Within r²SCAN, Ti2AlN in P63/mmc, No. 194 (spin-orbit: if heavy) is found to have a 300 K resistivity of 8-nm-wide square nanowires from r2SCAN, corrected for spin-orbit interaction where applicable of 29.0 micro-ohm cm.
Within r²SCAN, YMoC2 in Pnma, No. 62 is found to have a 300 K resistivity of 8-nm-wide square nanowires from r2SCAN, corrected for spin-orbit interaction where applicable of 55.3 micro-ohm cm, an electron Drude lifetime τ_D at T = 300 K from r2SCAN, with spin–orbit correction if any of 9.6 fs, a phonon contribution to the resistivity at 77 K from Ziman's formula with the r2SCAN functional and any spin-orbit coupling (SOC) correction of 3.74 micro-ohm cm, a plasma frequency ω_p (r²SCAN, with any spin-orbit correction) of 3.22 eV, a phonon-limited TCR at 300 K (r2SCAN, including any SOC correction) of 0.468 % per K and a resistivity anisotropy ρ_max/ρ_min (r2SCAN, with any spin-orbit correction) of 2.00.
Within r²SCAN, Sc4AsS4 in I4/m, No. 87 is found to have a 300 K resistivity of 8-nm-wide square nanowires from r2SCAN, corrected for spin-orbit interaction where applicable of 57.9 micro-ohm cm, an electron Drude lifetime τ_D at T = 300 K from r2SCAN, with spin–orbit correction if any of 15.6 fs, a phonon contribution to the resistivity at 77 K from Ziman's formula with the r2SCAN functional and any spin-orbit coupling (SOC) correction of 3.61 micro-ohm cm, a r2SCAN plasma frequency of 2.92 eV, a phonon-limited TCR at 300 K (r2SCAN, including any SOC correction) of 0.394 % per K and a resistivity anisotropy ρ_max/ρ_min (r2SCAN, with any spin-orbit correction) of 1.13.
Within r²SCAN, ErRh2B2C in I4/mmm, No. 139 is found to have a 300 K resistivity of 8-nm-wide square nanowires from r2SCAN, corrected for spin-orbit interaction where applicable of 31.3 micro-ohm cm, an electron Drude lifetime τ_D at T = 300 K from r2SCAN, with spin–orbit correction if any of 11.2 fs, a phonon contribution to the resistivity at 77 K from Ziman's formula with the r2SCAN functional and any spin-orbit coupling (SOC) correction of 2.69 micro-ohm cm, a plasma frequency ω_p (r²SCAN, with any spin-orbit correction) of 4.75 eV, a phonon-limited (1/ρ)(dρ/dT) at T = 300 K of 0.399 % per K and a resistivity anisotropy ρ_max/ρ_min (r2SCAN, with any spin-orbit correction) of 1.26.
Within r²SCAN, Sc3Rh4Cu in P4/mmm (spin-orbit: if heavy) is found to have a 300 K resistivity of 8-nm-wide square nanowires from r2SCAN, corrected for spin-orbit interaction where applicable of 20.1 micro-ohm cm.
Within r²SCAN, Nb4V2Si5 in Ibam, No. 72 is found to have a 300 K resistivity of 8-nm-wide square nanowires from r2SCAN, corrected for spin-orbit interaction where applicable of 71.0 micro-ohm cm, an electron Drude lifetime τ_D at T = 300 K from r2SCAN, with spin–orbit correction if any of 8.1 fs, a phonon contribution to the resistivity at 77 K from Ziman's formula with the r2SCAN functional and any spin-orbit coupling (SOC) correction of 9.14 micro-ohm cm, a plasma frequency ω_p (r²SCAN, with any spin-orbit correction) of 2.71 eV, a phonon-limited TCR at 300 K (r2SCAN, including any SOC correction) of 0.389 % per K and a ratio of the resistivity along the least conductive direction to that along the most conductive of 2.57.
Sc5Si3 in P63/mcm, No. 193 was studied in r²SCAN, where its 300 K resistivity of 8-nm-wide square nanowires from r2SCAN, corrected for spin-orbit interaction where applicable equals 120.9 micro-ohm cm, its electron momentum relaxation time at 300 K (Drude model) equals 15.5 fs, its phonon contribution to the resistivity at 77 K from Ziman's formula with the r2SCAN functional and any spin-orbit coupling (SOC) correction equals 12.52 micro-ohm cm, its r2SCAN plasma frequency equals 1.84 eV, its phonon-limited TCR at 300 K (r2SCAN, including any SOC correction) equals 0.379 % per K and its resistivity anisotropy ρ_max/ρ_min (r2SCAN, with any spin-orbit correction) equals 1.26.
Within r²SCAN, PdAsS in P213, No. 198 is found to have a 300 K resistivity of 8-nm-wide square nanowires from r2SCAN, corrected for spin-orbit interaction where applicable of 81.5 micro-ohm cm, an electron Drude lifetime τ_D at T = 300 K from r2SCAN, with spin–orbit correction if any of 10.8 fs, a phonon contribution to the resistivity at 77 K from Ziman's formula with the r2SCAN functional and any spin-orbit coupling (SOC) correction of 6.41 micro-ohm cm, a r2SCAN plasma frequency of 2.96 eV, a phonon-limited TCR at 300 K (r2SCAN, including any SOC correction) of 0.384 % per K and a resistivity anisotropy ρ_max/ρ_min (r2SCAN, with any spin-orbit correction) of 1.00.
Within r²SCAN, NiPdGe in P4/nmm is found to have a 300 K resistivity of 8-nm-wide square nanowires from r2SCAN, corrected for spin-orbit interaction where applicable of 47.7 micro-ohm cm, an electron Drude lifetime τ_D at T = 300 K from r2SCAN, with spin–orbit correction if any of 35.4 fs, a phonon contribution to the resistivity at 77 K from Ziman's formula with the r2SCAN functional and any spin-orbit coupling (SOC) correction of 2.13 micro-ohm cm, a plasma frequency ω_p (r²SCAN, with any spin-orbit correction) of 3.45 eV, a phonon-limited TCR at 300 K (r2SCAN, including any SOC correction) of 0.354 % per K and a resistivity anisotropy ρ_max/ρ_min (r2SCAN, with any spin-orbit correction) of 1.07.
LaZnAl in C2/m, No. 12 was studied in r²SCAN, where its 300 K resistivity of 8-nm-wide square nanowires from r2SCAN, corrected for spin-orbit interaction where applicable equals 79.4 micro-ohm cm, its electron momentum relaxation time at 300 K (Drude model) equals 15.5 fs, its phonon contribution to the resistivity at 77 K from Ziman's formula with the r2SCAN functional and any spin-orbit coupling (SOC) correction equals 10.47 micro-ohm cm, its r2SCAN plasma frequency equals 2.31 eV, its phonon-limited TCR at 300 K (r2SCAN, including any SOC correction) equals 0.357 % per K and its resistivity anisotropy ρ_max/ρ_min (r2SCAN, with any spin-orbit correction) equals 1.57.
Within r²SCAN, ScNbTc in P4/nmm is found to have a 300 K resistivity of 8-nm-wide square nanowires from r2SCAN, corrected for spin-orbit interaction where applicable of 27.0 micro-ohm cm, an electron Drude lifetime τ_D at T = 300 K from r2SCAN, with spin–orbit correction if any of 19.6 fs, a phonon contribution to the resistivity at 77 K from Ziman's formula with the r2SCAN functional and any spin-orbit coupling (SOC) correction of 1.92 micro-ohm cm, a plasma frequency ω_p (r²SCAN, with any spin-orbit correction) of 4.01 eV, a phonon-limited TCR at 300 K (r2SCAN, including any SOC correction) of 0.375 % per K and a resistivity anisotropy ρ_max/ρ_min (r2SCAN, with any spin-orbit correction) of 2.36.
anti-rutile dititanium nitride was studied in r²SCAN, where its 300 K resistivity of 8-nm-wide square nanowires from r2SCAN, corrected for spin-orbit interaction where applicable equals 18.5 micro-ohm cm, its electron Drude lifetime τ_D at T = 300 K from r2SCAN, with spin–orbit correction if any equals 13.7 fs, its phonon contribution to the resistivity at 77 K from Ziman's formula with the r2SCAN functional and any spin-orbit coupling (SOC) correction equals 1.46 micro-ohm cm, its plasma frequency ω_p (r²SCAN, with any spin-orbit correction) equals 3.95 eV, its phonon-limited TCR at 300 K (r2SCAN, including any SOC correction) equals 0.451 % per K and its ratio of the resistivity along the least conductive direction to that along the most conductive equals 2.90.
Cu3AsS4 in P-43m, No. 215 was studied in r²SCAN, where its 300 K resistivity of 8-nm-wide square nanowires from r2SCAN, corrected for spin-orbit interaction where applicable equals 123.7 micro-ohm cm, its electron Drude lifetime τ_D at T = 300 K from r2SCAN, with spin–orbit correction if any equals 15.0 fs, its phonon contribution to the resistivity at 77 K from Ziman's formula with the r2SCAN functional and any spin-orbit coupling (SOC) correction equals 10.38 micro-ohm cm, its plasma frequency ω_p (r²SCAN, with any spin-orbit correction) equals 2.13 eV, its phonon-limited TCR at 300 K (r2SCAN, including any SOC correction) equals 0.372 % per K and its resistivity anisotropy ρ_max/ρ_min (r2SCAN, with any spin-orbit correction) equals 1.00.
Within r²SCAN, Ba2Nb5O9 in P4/mmm, No. 123 is found to have a 300 K resistivity of 8-nm-wide square nanowires from r2SCAN, corrected for spin-orbit interaction where applicable of 39.4 micro-ohm cm, an electron Drude lifetime τ_D at T = 300 K from r2SCAN, with spin–orbit correction if any of 21.7 fs, a phonon contribution to the resistivity at 77 K from Ziman's formula with the r2SCAN functional and any spin-orbit coupling (SOC) correction of 1.65 micro-ohm cm, a plasma frequency ω_p (r²SCAN, with any spin-orbit correction) of 3.08 eV, a phonon-limited TCR at 300 K (r2SCAN, including any SOC correction) of 0.451 % per K and a resistivity anisotropy ρ_max/ρ_min (r2SCAN, with any spin-orbit correction) of 6.37.
Within r²SCAN, La4ON2 in I4/mmm, No. 139 (spin-orbit: if heavy) is found to have a 300 K resistivity of 8-nm-wide square nanowires from r2SCAN, corrected for spin-orbit interaction where applicable of 52.9 micro-ohm cm.
Within r²SCAN, Ba2LaO3 in Immm, No. 71 is found to have a 300 K resistivity of 8-nm-wide square nanowires from r2SCAN, corrected for spin-orbit interaction where applicable of 51.1 micro-ohm cm, an electron Drude lifetime τ_D at T = 300 K from r2SCAN, with spin–orbit correction if any of 9.4 fs, a phonon contribution to the resistivity at 77 K from Ziman's formula with the r2SCAN functional and any spin-orbit coupling (SOC) correction of 4.50 micro-ohm cm, a plasma frequency ω_p (r²SCAN, with any spin-orbit correction) of 3.90 eV, a phonon-limited TCR at 300 K (r2SCAN, including any SOC correction) of 0.381 % per K and a ratio of the resistivity along the least conductive direction to that along the most conductive of 1.37.
YNiGa4 in Cmcm, No. 63 (spin-orbit: if heavy) was studied in r²SCAN, where its 300 K resistivity of 8-nm-wide square nanowires from r2SCAN, corrected for spin-orbit interaction where applicable equals 31.0 micro-ohm cm.
ZrNb2C2 in R-3m, No. 166 (spin-orbit: if heavy) was studied in r²SCAN, where its 300 K resistivity of 8-nm-wide square nanowires from r2SCAN, corrected for spin-orbit interaction where applicable equals 40.3 micro-ohm cm.
Within r²SCAN, ScTiN2 in R-3m, No. 166 is found to have a 300 K resistivity of 8-nm-wide square nanowires from r2SCAN, corrected for spin-orbit interaction where applicable of 28.8 micro-ohm cm, an electron momentum relaxation time at 300 K (Drude model) of 9.7 fs, a phonon contribution to the resistivity at 77 K from Ziman's formula with the r2SCAN functional and any spin-orbit coupling (SOC) correction of 0.74 micro-ohm cm, a r2SCAN plasma frequency of 5.74 eV, a phonon-limited TCR at 300 K (r2SCAN, including any SOC correction) of 0.489 % per K and a resistivity anisotropy ρ_max/ρ_min (r2SCAN, with any spin-orbit correction) of 1.07.
Ho2Cu4GaSi3 in P4mm, No. 99 was studied in r²SCAN, where its 300 K resistivity of 8-nm-wide square nanowires from r2SCAN, corrected for spin-orbit interaction where applicable equals 27.2 micro-ohm cm, its electron Drude lifetime τ_D at T = 300 K from r2SCAN, with spin–orbit correction if any equals 16.7 fs, its phonon contribution to the resistivity at 77 K from Ziman's formula with the r2SCAN functional and any spin-orbit coupling (SOC) correction equals 1.67 micro-ohm cm, its plasma frequency ω_p (r²SCAN, with any spin-orbit correction) equals 5.13 eV, its phonon-limited TCR at 300 K (r2SCAN, including any SOC correction) equals 0.374 % per K and its resistivity anisotropy ρ_max/ρ_min (r2SCAN, with any spin-orbit correction) equals 1.04.
niobium gallium carbide MAX phase in P63/mmc, No. 194 was studied in r²SCAN, where its 300 K resistivity of 8-nm-wide square nanowires from r2SCAN, corrected for spin-orbit interaction where applicable equals 28.9 micro-ohm cm, its electron Drude lifetime τ_D at T = 300 K from r2SCAN, with spin–orbit correction if any equals 9.9 fs, its phonon contribution to the resistivity at 77 K from Ziman's formula with the r2SCAN functional and any spin-orbit coupling (SOC) correction equals 2.92 micro-ohm cm, its plasma frequency ω_p (r²SCAN, with any spin-orbit correction) equals 4.58 eV, its phonon-limited TCR at 300 K (r2SCAN, including any SOC correction) equals 0.400 % per K and its ratio of the resistivity along the least conductive direction to that along the most conductive equals 2.75.
Within r²SCAN, Mg2Ga in P-62c, No. 190 is found to have a 300 K resistivity of 8-nm-wide square nanowires from r2SCAN, corrected for spin-orbit interaction where applicable of 38.3 micro-ohm cm, an electron Drude lifetime τ_D at T = 300 K from r2SCAN, with spin–orbit correction if any of 8.7 fs, a phonon contribution to the resistivity at 77 K from Ziman's formula with the r2SCAN functional and any spin-orbit coupling (SOC) correction of 6.01 micro-ohm cm, a plasma frequency ω_p (r²SCAN, with any spin-orbit correction) of 4.22 eV, a phonon-limited TCR at 300 K (r2SCAN, including any SOC correction) of 0.353 % per K and a ratio of the resistivity along the least conductive direction to that along the most conductive of 1.26.
Within r²SCAN, Sc5Ga2O2 in Imma is found to have a 300 K resistivity of 8-nm-wide square nanowires from r2SCAN, corrected for spin-orbit interaction where applicable of 90.4 micro-ohm cm, an electron Drude lifetime τ_D at T = 300 K from r2SCAN, with spin–orbit correction if any of 11.1 fs, a phonon-limited electrical resistivity at 77 K from the Ziman formula of 20.92 micro-ohm cm, a plasma frequency ω_p (r²SCAN, with any spin-orbit correction) of 1.87 eV, a phonon-limited TCR at 300 K (r2SCAN, including any SOC correction) of 0.370 % per K and a resistivity anisotropy ρ_max/ρ_min (r2SCAN, with any spin-orbit correction) of 3.48.
Ca2Cu2Ga in Immm, No. 71 was studied in r²SCAN, where its 300 K resistivity of 8-nm-wide square nanowires from r2SCAN, corrected for spin-orbit interaction where applicable equals 16.7 micro-ohm cm, its electron Drude lifetime τ_D at T = 300 K from r2SCAN, with spin–orbit correction if any equals 12.7 fs, its phonon contribution to the resistivity at 77 K from Ziman's formula with the r2SCAN functional and any spin-orbit coupling (SOC) correction equals 3.49 micro-ohm cm, its plasma frequency ω_p (r²SCAN, with any spin-orbit correction) equals 4.46 eV, its phonon-limited TCR at 300 K (r2SCAN, including any SOC correction) equals 0.352 % per K and its ratio of the resistivity along the least conductive direction to that along the most conductive equals 4.43.